[r²SCAN with HSE06 band edges] Al7ScN8 in Cm, Ar_i defect, alloy with an ordered atomic arrangement (remark: the carriers may be the host's own; a lower state may be missing; the guest may have taken a host atom's site; a further charge may be stable): most positive stable charge state = 3 e
[HSE06 hybrid DFT] CdMg3Te4 in P-43m, Pd_i defect, alloy with an ordered atomic arrangement (remark: a lower state may be missing; this method missed its lab check): most positive stable charge state = 1 e, minimum stable charge q_min = 0.00 e